Computed values

Ca3Sc4O9 (space group #146) by HLE16 => conduction-band effective mass 2.25 mₑ
MgSn2O3 (space group #12), -1% biaxial strain in the (001) plane by HSE06+D3 => conduction-band effective mass 0.67 mₑ
SiH3F (space group #14), +1.5% shear strain between [001] and [010] by r²SCAN+D3(BJ) => conduction-band effective mass 0.89 mₑ
C16H10ZnN4O2 (space group #2), at 4 GPa by r2SCAN meta-GGA (remark: doubtful) => conduction-band effective mass 5.16 mₑ
C9Fe3O9Te2 (space group P-1) by rMS-RPBEl => conduction-band effective mass 5.11 mₑ
MoW3Se7Te (space group #156) by r²SCAN+D3(BJ) => conduction-band effective mass 0.61 mₑ
orthorhombic FeS2, -1.2% uniaxial strain along [010] by TPSS => conduction-band effective mass 1.60 mₑ
SbAlO3 (space group R3m) by r2SCAN meta-GGA => conduction-band effective mass 0.41 mₑ
Li5NI2 (space group #71) by PBEsol+D3(BJ) => conduction-band effective mass 0.41 mₑ
C6H4N2O4 (space group #14), at 4.5 GPa by HSE06+D3 => conduction-band effective mass 1.96 mₑ
CaHgPH (space group #186) by r2SCAN meta-GGA => conduction-band effective mass 0.21 mₑ
Au2CdGeS3Se (space group #8) by DFT (PBEsol) (remark: doubtful: the gap is so narrow that the bands may be inverted) => conduction-band effective mass 0.27 mₑ
C8H5ClN4 (space group #2) by DFT-LDA => conduction-band effective mass 2.21 mₑ
CuTiO3 (space group #2) by r2SCAN meta-GGA => conduction-band effective mass 2.35 mₑ
CdSr2O3 (space group C2/c) by PBEsol+D3(BJ) => conduction-band effective mass 0.27 mₑ
PbB2SnO6 (space group #148) by r2SCAN meta-GGA => conduction-band effective mass 0.52 mₑ